[PBEsol] PtFe (space group R-3m, #166), (11-20) surface plane, 5.4 Å thick film: magnetic moment = 1.68 Bohr magnetons per atom